First-principles data

Q: What does GGA-PBEsol give for AlVO4 (aluminum vanadate) (I-4m2) (biaxially strained by +1% in the (100) plane, cell otherwise fixed) (remark: doubtful)?
A: The electron effective mass m* is 0.43 m_e.

Q: What does r2SCAN+D3(BJ) give for ordered Al2S1.5Se1.5 (P2/m)?
A: The electron effective mass m* is 0.31 m_e.

Q: What does GGA-PBEsol give for HfSn3O8 (Pmmm) (at 4.5 GPa)?
A: The electron effective mass m* is 0.21 m_e.

Task: estimate the GGA-PBEsol result for rhombohedral bismuth ferrite (biaxially strained by +2.25% in the (0001) plane, cell otherwise fixed) (remark: doubtful).
Answer: electron effective mass m* 5.99 m_e

Q: What does GGA-PBE give for InAlO3 (P63/mmc) (biaxial ε∥ = -1%, (10-10) plane)?
A: The electron effective mass m* is 0.27 m_e.

Q: What does WC give for SnC (P63mc) (+3% uniaxial strain along [1-100], other dimensions held)?
A: The electron effective mass m* is 0.07 m_e.

Task: estimate the GGA-PBE result for a nanosheet of SnSe (tin selenide) (biaxial in-plane strain ε = -2%).
Answer: electron effective mass m* 0.11 m_e

Q: What does optB88-vdW give for TiSi2O6 (C222) (biaxially strained by -2.25% in the (100) plane, cell otherwise fixed) (remark: doubtful)?
A: The electron effective mass m* is 3.09 m_e.

Task: estimate the mBJ result for PbGeSSe (R3m).
Answer: electron effective mass m* 0.18 m_e

Q: What does GGA-PBE give for BeCd2HgSe4 (Pm)?
A: The electron effective mass m* is 0.07 m_e.

Q: What does LDA give for InScO3 (P63/mmc)?
A: The electron effective mass m* is 0.30 m_e.

Task: estimate the GGA-PBE result for Cs2AgInCl6 double perovskite (Fm-3m).
Answer: electron effective mass m* 0.27 m_e

Q: What does PBE+D3(BJ) give for Ca6O4SeS (P-3m1)?
A: The electron effective mass m* is 0.46 m_e.

Q: What does GGA-PBEsol give for ordered GaP0.75As0.25 (Cm) (uniaxially strained by -3% along [010])?
A: The electron effective mass m* is 0.18 m_e.

Task: estimate the r²SCAN result for natisite-type lithium titanium silicate.
Answer: electron effective mass m* 2.30 m_e

Task: estimate the GGA-PBE result for ScAl3O6 (Pm).
Answer: electron effective mass m* 0.54 m_e

Task: estimate the AM05 result for SnGeO4 (P-421m).
Answer: electron effective mass m* 0.15 m_e

Q: What does PBEsol+D3(BJ) give for ordered AlSe0.5S0.5 (P-6m2) (biaxially strained by +4.5% in the (0001) plane, cell otherwise fixed) (remark: doubtful)?
A: The electron effective mass m* is 0.69 m_e.

Task: estimate the mBJ result for Tl2InGaSe4 (I-42m).
Answer: electron effective mass m* 0.46 m_e

Task: estimate the GGA-PBEsol result for Hf2ZrSnO8 (P1) (uniaxially strained by +1.6% along [001]).
Answer: electron effective mass m* 1.36 m_e

Task: estimate the GGA-PBEsol result for Yb2SO (P4/mmm).
Answer: electron effective mass m* 0.31 m_e

Q: What does rev-vdW-DF2 give for Hg3SO6 (P3121)?
A: The electron effective mass m* is 0.37 m_e.

Task: estimate the GGA-PBE result for K2PdBr4 (potassium tetrabromopalladate(II)) (P4/mmm).
Answer: electron effective mass m* 0.85 m_e

Task: estimate the MS2 result for LiMg6GaO8 (P4/mmm) (uniaxially strained by -1% along [110]).
Answer: electron effective mass m* 0.42 m_e